Computed values

Calculations on the Cd2 Hg1 O3(11-20) surface (R-3m) (6.8 Å film) with HISS+SOC yield an EA of 3.7 eV.
Calculations on the Cl1 H1 Ni1 O1(11-20) surface (P6_3mc) (5.0 Å film) with r2SCAN+rVV10 yield an EA of 5.1 eV.